formula  symmetry  system  method  result
Fe4Hf3Si6  I4/mmm  -  DFT-PBE  theoretical lowest unoccupied minus highest occupied band energy on the Brillouin-zone sampling grid (can exceed the band gap, 0 if smaller than 0.1 eV) 0.00 eV
B5N4P  R3m  -4.5% biaxial strain in the (0001) plane  GFN1-xTB (tight binding)  average volume per atom 6.6 Å³ per atom